First-principles data

Compound & Symmetry & Method & Photon energy at which the direct absorption coefficient reaches 1 μm⁻¹ [eV] & Theoretical E_onset − Eg [eV] & Photon energy at which the direct absorption coefficient reaches 10 μm⁻¹ [eV] & α_direct at λ = 589 nm [per μm] & η_max of an ideal 0.5 μm thick solar cell (direct transitions only) [%] \\
\hline
C8H5BrN2S & P-1 & r²SCAN+rVV10 shifted to the HSE06 gap & 3.32 & 0.03 & 3.35 & 0.00 & 2.2 \\
La2Al2GeS8 & Cmc21 & r²SCAN shifted to the HSE06 gap & 3.32 & 0.51 & 4.01 & 0.00 & 2.1 \\
PbCd2Cl6 & P-31m & r²SCAN+rVV10 shifted to the HSE06 gap & 4.55 & 0.06 & 4.79 & 0.00 & 0.0 \\
Rb2CoF4 & I4/mmm & r²SCAN+U shifted to the HSE06 gap & 6.39 & 1.31 & 7.13 & 0.00 & 0.0 \\
Li3Ca2TaO6 & C2/m & r²SCAN shifted to the HSE06 gap & 6.26 & 0.19 & 6.45 & 0.00 & 0.0 \\
C13H11N3OS & P-1 & r²SCAN+rVV10 shifted to the HSE06 gap & 3.79 & 0.06 & 3.79 & 0.00 & 0.3 \\
LaAlWO6 & P312 & r²SCAN shifted to the HSE06 gap & 4.98 & 0.38 & 5.19 & 0.00 & 0.0 \\
sodium zinc phosphate (NaZnPO4) & P21/c & r²SCAN shifted to the HSE06 gap & 6.63 & 0.76 & 7.47 & 0.00 & 0.0 \\
C15H12O7 & P-1 & r²SCAN+rVV10 shifted to the HSE06 gap & 3.53 & 0.01 & 3.71 & 0.00 & 1.1 \\
Tl3FeCl5 & I422 & r²SCAN+U+rVV10 shifted to the HSE06 gap & 3.64 & 0.28 & 4.79 & 0.00 & 0.8 \\
39H-SiC & P3m1 & r²SCAN shifted to the HSE06 gap & 4.65 & 1.85 & 5.43 & 0.00 & 0.0 \\
BaSb2Xe5F22 & Fmmm & r²SCAN shifted to the HSE06 gap & 5.57 & 0.86 & 6.69 & 0.00 & 0.0 \\
Rb3LiCd2H8 & P-3m1 & r²SCAN shifted to the HSE06 gap & 5.12 & 0.42 & 5.39 & 0.00 & 0.0 \\
KLuMnS3 & Cmcm & r²SCAN shifted to the HSE06 gap & 3.44 & 0.20 & 3.56 & 0.00 & 1.6 \\
Na6Mn2V4O15 & P2/c & r²SCAN+U shifted to the HSE06 gap & 3.10 & 0.01 & 4.10 & 0.00 & 3.3 \\
ScI2Cl & C2/m & r²SCAN+rVV10 shifted to the HSE06 gap & 3.18 & 0.11 & 3.49 & 0.00 & 2.8 \\